First-principles data

compound, space group, theory, ΔE_mix vs. P-43m Zr3SiO8 and P-43m Hf3SiO8 [meV per atom]
ordered Hf2.5Zr0.5SiO8, I-4m2, DFT (PBEsol), 0.352